Simulation summary

Within RPBE, diffusion of Ti along the (11-24)[1-100] symmetric tilt GB in hcp Ru (remark: the same calculation in r2SCAN missed its lab check) is found to have a segregation energy from the energetically most favorable site in bulk ruthenium (negative if exothermic) of -0.38 eV. Re diffusion along the coincidence interface of Ru(0001) with Ti-terminated TiN(111) (16:13 heterointerface supercell, azimuthal angle 13.9°, misfit strain of 0.3% and 0.3% accommodated in TiN) was studied in r2SCAN (remark: this method missed its lab check; an idealized interface), where its segregation energy from the energetically most favorable site in bulk ruthenium (negative if exothermic) equals -0.06 eV. Within RPBE, Al diffusion along the coincidence interface of Ru(0001) with Ta-terminated WC-type TaN(0001) (16:13 heterointerface supercell, azimuthal angle 13.9°, misfit strain of 2.2% and 2.2% accommodated in TaN) (remark: the same calculation in r2SCAN missed its lab check; an idealized interface) is found to have a segregation energy from the energetically most favorable site in bulk ruthenium (negative if exothermic) of -0.30 eV.